formula, space group, method, B 2p electron count per atom (filled states), occupied B 2p band centre relative to E_F [eV]
La2Ru7B8, P42/m, DFT (r2SCAN), 2.4, -4.99